Simulation summary

| crystal | symmetry | case | functional | remark | result |
|---|---|---|---|---|---|
| AuCuF6 | P21/c | (010) surface, 5.5 Å film | DFT-PBEsol | - | mean nearest-neighbour distance 1.856 angstrom; film thickness measured between the outermost atomic centers 5.365 angstrom; minimum interatomic distance 1.716 angstrom |
| MnIr3 | P-6m2 | - | MACE-MPA-0 (machine-learned potential) | - | V/N 13.8 Å³ per atom |
| HfZrVSe₆ | R3 | - | PBEsol+DMFT | - | maximum PM-phase persistent d-shell moment 1.300 μ_B; largest equal-time local magnetic moment of any d shell 2.071 μ_B; quasiparticle mass enhancement 2.118 |
| Cu7Sn | Fm-3m | - | DFT-r2SCAN | doubtful | near-Fermi-level density of states (DOS, window half-width ≈ 0.4 eV) 0.292 states/eV per atom |
| Y₃Au₂Zn (1 1 0) surface | P4/mmm | 7.5 Å thick | DFT-r2SCAN | - | γ_surf 1.13 J/m2 |
| Ag₂GaSnSe₄ | I-4 | neutral Ga on the Sn site, 40-site supercell | DFT-r2SCAN | - | average outward relaxation of the first-neighbor shell around the defect -0.269 angstrom; largest displacement of a host atom 0.274 angstrom |
| MgGa | P-6m2 | - | DFT-PBEsol | - | near-Fermi-level density of states (DOS, window half-width ≈ 0.2 eV) 0.368 states/eV per atom; average band velocity magnitude at EF 12.26 10⁵ m/s |
| VCo₂Ge | I4/mmm | - | HSE12s | - | total magnetic moment per atom 0.77 μB per atom |
| Rh₂Pd (1 0 0) surface | I4/mmm | 4.0 Å thick | SOGGA | - | near-Fermi-level density of states (DOS, window half-width ≈ 0.2 eV) 2.079 states/eV per atom |
| Sn₂ZrF₈ | C2/m | - | DFT-HSE06 | doubtful: it includes the strain energy of another functional's geometry | heat of formation -3.02 eV atom⁻¹ |
| TlGeSbBr₆ (11-20) surface | P312 | 10.7 Å thick | DFT-r2SCAN | - | ionization potential 6.49 eV |
| Ti₃Pt₃Ge₂Si (1 0 0) surface | Imm2 | 8.3 Å thick | DFT-HSE06 | - | calculated Eg^dir 0.334 eV |
| CoAl11 | P-3m1 | neutral Al vacancy (site 4 of 6), 48-atom cell | DFT-PBEsol | - | near-Fermi-level density of states (DOS, window half-width ≈ 0.4 eV) 0.462 states/eV per atom; spin polarisation of the electronic states near the Fermi level -8.97 %; maximum spin magnetic moment on a single atom 0.634 μ_B |
| RbHg₂F₅ | Immm | neutral vacant Hg site, 32-atom supercell, elemental reference states | r2SCAN+D3(BJ)-ATM | - | energy of formation 4.95 eV |
| TaNi₃ (10-10) surface | P6₃/mmc | 8.8 Å thick | DFT-HSE06 | - | work function 4.63 eV |
| HfCo₅ | F-43m | Cu dopant on a Co site (16-fold site), 1 out of 20 | PBEsol+DMFT | - | maximum PM-phase persistent d-shell moment 1.416 μ_B; largest equal-time local magnetic moment of any d shell 1.787 μ_B |